First-principles data

With hybrid DFT (HSE06), we obtain for an O vacancy near the interface of nitrided SiO2 on 4H-SiC(11-20) (4.6 Å into the amorphous SiO2 from interface 1, at a site bonded to 2 Si) (remark: one site in one model; this method missed its lab check) an effective correlation energy U (charge +1) of -2.43 eV.